| compound | case | theory | remark | free-surface segregation energy from an interstitial site in bulk MoSi2 (negative if bound) (solute on the MoSi2 fracture surface) [eV] |
|---|---|---|---|---|
| interstitial B at the coincidence interface of tetragonal MoSi2(110) with N-terminated wurtzite AlN(000-1) | one solute atom per 0.71 nm², matched at 4:9 surface cells, rotated by 0.1°, AlN strained by -2.8% and -3.1% | r²SCAN | not checked against measurements; an idealized interface, with no sites tried inside the AlN; the fracture surfaces are metastable; the conductor would break within itself first | -2.74 |